First-principles data

[r2SCAN+D3(BJ)] Cs2PoAt6 (No. 225), (111) slab, thickness t = 6.9 Å: ionization potential = 5.72 eV
[HISS] orthorhombic magnesium tin nitride, (100) slab, thickness t = 5.9 Å: ionization potential = 5.86 eV
[r²SCAN] Mo4S5Se2Te, nanosheet (remark: doubtful): ionization potential = 5.49 eV
[r²SCAN] CsLiHgF6 (No. 149), (11-20) slab, thickness t = 5.5 Å (remark: doubtful: the cells may differ in a second way, such as a distortion that only some of them made, so their differences needn't come from the stated change): ionization potential = 7.86 eV
[r2SCAN+SOC] LaPtAs (No. 109), (110) slab, thickness t = 7.4 Å: ionization potential = 3.58 eV
[rVV10] PbZnTe2 (No. 160), nanosheet, number of layers: 3 (remark: doubtful): ionization potential = 5.29 eV
[r2SCAN+D3(BJ)-ATM] orthorhombic lanthanum disulfide, (100) slab, thickness t = 12.1 Å: ionization potential = 4.28 eV
[HSE06+D3] MoSSe (Pnnm), sheet, 1 layer: ionization potential = 5.98 eV
[HSE06+D3] ZrBrCl (No. 11), nanosheet, layer number N = 1: ionization potential = 4.88 eV
[sX-LDA] SnPtO4 (No. 12), nanosheet, number of layers: 2: ionization potential = 9.32 eV
[HSE] Ga3Al2P4Sb (R3m), (11-20) surface, 3.9 Å film: ionization potential = 5.99 eV
[AM05] NaLaTiO4 (No. 129), (100) slab, thickness t = 3.7 Å: ionization potential = 5.53 eV
[r²SCAN] silver tetrachloroaurate (AgAuCl4) (No. 15), nanosheet, layer number N = 1: ionization potential = 7.06 eV
[MS-B86bl] PbSn2Se2Te (No. 156), (11-20) slab, thickness t = 4.3 Å: ionization potential = 4.66 eV
[HSE] GaAl2As3 (P63mc), (10-10) surface, 6.9 Å film: ionization potential = 5.69 eV
[GGA-PBEsol] matlockite-type BaFI (P4/nmm), (100) surface, 11.5 Å film: ionization potential = 5.15 eV
[GGA-PBEsol] MgCd4S5 (No. 119), (100) slab, thickness t = 4.1 Å: ionization potential = 6.04 eV
[GGA-PBEsol] Fr2SnI4 (No. 139), (100) slab, thickness t = 9.2 Å: ionization potential = 4.62 eV
[BEEF-vdW] HgZn3Te4 (Cm), (010) surface, 8.7 Å film: ionization potential = 5.39 eV
[r²SCAN] Pb4SnS3Se2 (No. 8), (010) slab, thickness t = 4.2 Å: ionization potential = 4.91 eV
[r²SCAN] Sr2In2O5, thin film exposing the (100) face, thickness t ≈ 14 Å (ordered-cell indices), Ca substitution at the outermost Sr sites: ionization potential = 4.68 eV
[GGA-PBEsol] Hf2TiO6 (No. 136), (001) slab, thickness t = 14.0 Å: ionization potential = 4.77 eV
[DFT-LDA] aluminum sulfide (Al2S3), zinc at the aluminum position (Zn_Al) (6-fold site) in a sheet, 1 in every 8 substituted (remark: doubtful): ionization potential = 6.62 eV
[GGA-PBEsol] Hf4S4TeSe3, nanosheet: ionization potential = 5.45 eV
[r²SCAN] In3AlSb4 (No. 156), (11-20) slab, thickness t = 11.3 Å: ionization potential = 4.96 eV
[HSE] InGa2P3 (C2/m), (100) surface, 17.9 Å film: ionization potential = 5.01 eV
[SCAN+rVV10] CoAlCl6, rhodium at the cobalt position (Rh_Co) in a sheet, 1 in every 4 substituted: ionization potential = 7.45 eV
[HSE12+SOC] SrInClBr2 (No. 11), (010) slab, thickness t = 14.1 Å: ionization potential = 6.26 eV
[r2SCAN+rVV10] YNiO3 (Pnma), (100) surface, 5.5 Å film: ionization potential = 5.98 eV
[HSE] CaLaAgSe3 (No. 11), (001) slab, thickness t = 17.9 Å: ionization potential = 5.49 eV
[r²SCAN] β-lead dioxide (No. 136), (100) slab, thickness t = 10.0 Å: ionization potential = 7.94 eV
[SCAN+rVV10] BaAgBiSe3 (P21/m), (010) surface, 8.5 Å film: ionization potential = 4.97 eV